DFT results

With HSE06 with spin–orbit coupling, we obtain for electrons in InGeTe3 in R-3 a thermoelectric power (TEP) at 600 K with doping of 1e+18 per cubic centimetre of -587 uV/K, a thermoelectric power (TEP) at 600 K with doping of 1e+19 per cubic centimetre of -392 uV/K, a thermoelectric power (TEP) at 600 K with doping of 1e+20 per cubic centimetre of -212 uV/K and a thermoelectric power (TEP) at 600 K with doping of 1e+21 per cubic centimetre of -65 uV/K.